First-principles data

Q: What does DFT-r2SCAN give for RbN2 (space group Immm)?
A: The density is 2.72 g cm⁻³ and the cohesion energy is 3.61 eV per atom.

Task: estimate the DFT-r2SCAN result for LaPd3 (space group P63/mmc).
Answer: density 10.12 g cm⁻³, formation energy with respect to competing phases 45 meV atom⁻¹, cohesion energy 4.83 eV per atom and DOS at EF 0.29 per eV per atom

Q: What does DFT-r2SCAN give for GaSi3N5 (space group P63/mmc)?
A: The density is 3.61 g cm⁻³, the formation energy with respect to competing phases is 331 meV atom⁻¹ and the cohesion energy is 5.34 eV per atom.

Task: estimate the r²SCAN+rVV10 result for BiSnF5 (space group Pmn21).
Answer: density 6.78 g cm⁻³, formation energy with respect to competing phases 13 meV atom⁻¹ and cohesion energy 4.05 eV per atom

Task: estimate the r²SCAN+rVV10 result for BiSc2F3 (space group Cmcm).
Answer: density 5.70 g cm⁻³, formation energy with respect to competing phases 113 meV atom⁻¹, cohesion energy 5.30 eV per atom and DOS at EF 0.04 per eV per atom

Q: What does r²SCAN+rVV10 give for Sn2WO4 (space group P21/c)?
A: The density is 7.58 g cm⁻³, the formation energy with respect to competing phases is 168 meV atom⁻¹, the cohesion energy is 5.43 eV per atom and the DOS at EF is 0.26 per eV per atom.

Q: What does DFT-r2SCAN give for Ba2AgC (space group P-1)?
A: The density is 4.67 g cm⁻³, the formation energy with respect to competing phases is 62 meV atom⁻¹, the cohesion energy is 3.77 eV per atom and the DOS at EF is 1.04 per eV per atom.

As measured, ScP (Fm-3m) has a density of 3.28 g/cm³ (X-ray) and a cohesive energy of 1062 kJ/mol (heats of formation).
Q: What does r²SCAN+rVV10 give for zinc blende ScP?
A: The density is 2.45 g cm⁻³ and the cohesion energy is 5.01 eV per atom.

Task: estimate the r²SCAN+rVV10 result for PtMoO5 (space group P21/c).
Answer: density 7.79 g cm⁻³, formation energy with respect to competing phases 41 meV atom⁻¹ and cohesion energy 5.21 eV per atom

Task: estimate the DFT-r2SCAN result for Rh5B2 (space group P-6m2) (no spin).
Answer: density 10.75 g cm⁻³, cohesion energy 5.74 eV per atom and DOS at EF 1.039 per eV per atom

Task: estimate the DFT-r2SCAN result for TiTa3N4 (space group Pm-3m).
Answer: density 12.95 g cm⁻³, formation energy with respect to competing phases 265 meV atom⁻¹, cohesion energy 7.20 eV per atom and DOS at EF 0.42 per eV per atom

Q: What does DFT-r2SCAN give for Hf6Ge (space group Iba2)?
A: The density is 12.85 g cm⁻³, the formation energy with respect to competing phases is 60 meV atom⁻¹, the cohesion energy is 6.25 eV per atom and the DOS at EF is 0.66 per eV per atom.